{"compound": "SnPb2S2Te", "space_group": "No. 156", "system": "neutral Te-on-Pb antisite defect (Te_Pb) (site 2 of 4), 36-atom host supercell, chemical potentials taken from the elemental phases", "method": "DFT-HSE06", "remark": "doubtful: the cell's symmetry or starting geometry may have kept it from a lower structure", "formation energy [eV]": 1.57}
{"compound": "CaWO4", "space_group": "I41/a", "system": "Mg substituting for Ca, 25% Mg", "method": "DD-RSH-CAM", "calculated largest energy gap near the Fermi level [eV]": 7.282, "calculated HOMO-LUMO energy gap ΔEHL [eV]": 7.282}
{"compound": "SnNi2(10-10)", "space_group": "No. 194", "system": "11.0 Å slab", "method": "HISS", "workfunction [eV]": 4.83}
{"compound": "Ba2Pd4AuSn3", "space_group": "P-4m2", "system": "Si substituting for Sn (5-fold site), 8.33% Si", "method": "DFT-PBEsol", "mean density of states in a window of roughly ±0.4 eV centred on EF [states/eV per atom]": 0.526}
{"compound": "AlIn2As3(10-10)", "space_group": "No. 186", "system": "7.3 Å slab", "method": "HLE17", "ionization potential (IP) [eV]": 6.15}
{"compound": "CoRuHfSc(110)", "space_group": "No. 99", "system": "6.7 Å slab", "method": "DFT-r2SCAN", "remark": "doubtful", "surface energy σ [J/m^2]": 2.28}
{"compound": "tetragonal PbTiO3", "space_group": "P4mm", "system": "Sr substituting for Ti, 1 in 8", "method": "r²SCAN+rVV10", "calculated largest energy gap near the Fermi level [eV]": 2.249, "calculated HOMO-LUMO energy gap ΔEHL [eV]": 0.000}
{"compound": "ordered MgSe0.25Te0.75", "space_group": "No. 38", "method": "DFT-PBEsol", "CBM effective mass [mₑ]": 0.20}
{"compound": "TaVC2", "space_group": "No. 143", "system": "neutral vacant vanadium site (Va_V) (6-fold site), 36 atoms per supercell", "method": "DFT-r2SCAN", "mean density of states in a window of roughly ±0.4 eV centred on EF [states/eV per atom]": 0.357}
{"compound": "ZnSiO3(11-20)", "space_group": "No. 160", "system": "7.8 Å slab", "method": "DFT-HSE06", "ionization potential (IP) [eV]": 8.16}
{"compound": "CaZnPtGe2", "space_group": "I-4m2", "method": "OFR2", "mean density of states in a window of roughly ±0.4 eV centred on EF [states/eV per atom]": 0.335}
{"compound": "AsOF", "space_group": "P21/c", "system": "Mg substituting for As, 1 in 8", "method": "DFT (LDA)", "remark": "doubtful: it includes the strain energy of another functional's geometry", "ΔE_sub [eV]": -2.15}